First-principles data

gas-phase dissociative electron attachment e⁻ + HNEtMe → NEtMe + H⁻, parent molecule: ethylmethylamine | CCSD(T)//ωB97X-D3(BJ) (remark: not checked against measurements) | thermochemical onset at 0 K: 3.23 eV